Computed values

Compound, Symmetry, System, Method, Remark, Result
ordered Sn0.25Si0.75, "P1, #1", "phosphorus on the silicon site (site 9 of 9), on 1 of 18 sublattice sites", DFT-PBEsol, -, density of electronic states g(E) within roughly 0.4 eV on either side of the Fermi level 0.195 states/eV per atom
Zr4Al2CN, "P-3m1, #164", "neutral interstitial aluminum, 32-atom cell, μi = μi(pure element)", DFT (LDA), doubtful: it includes the strain energy of another functional's geometry, E_f -0.65 eV